Simulation summary

ordered Zr0.5Ti0.5Si (#11), -3% biaxial strain in the (100) plane
functional: PBEsol
lattice constant a: 5.225 Å
cell length b: 3.586 Å
cell parameter along the c axis: 6.533 Å
calculated density: 5.299 g/cm³
average distance from each atom to its closest neighbor: 2.488 Å
minimum first-shell distance around Si: 2.379 Å

δ′-dititanium nitride, +3% biaxial strain in the (001) plane
functional: PBE
lattice constant a: 4.273 Å
cell parameter along the c axis: 8.707 Å
calculated density: 4.585 g/cm³
average distance from each atom to its closest neighbor: 2.028 Å
minimum first-shell distance around N: 2.028 Å
distance from N to its farthest first-shell neighbor: 2.142 Å
measured: unstrained Ti2N (P42/mnm): density 4.913 g/cm³ (X-ray density); unstrained Ti2N (tetragonal ordered, I41/amd): a = 4.226, c = 8.452 Å (annealed at 800 K)

PbCdTe2 (R-3m), -1.5% biaxial strain in the (0001) plane
functional: PBEsol
lattice constant a: 4.339 Å
cell parameter along the c axis: 21.86 Å
calculated density: 8.036 g/cm³
average distance from each atom to its closest neighbor: 3.052 Å
minimum first-shell distance around Cd: 3.004 Å
distance from Cd to its farthest first-shell neighbor: 3.004 Å

ZrSn2S6, ultrathin sheet
functional: PBEsol
lattice constant a: 3.633 Å
cell length b: 19.02 Å
average distance from each atom to its closest neighbor: 2.553 Å
thickness between the outermost atoms: 2.974 Å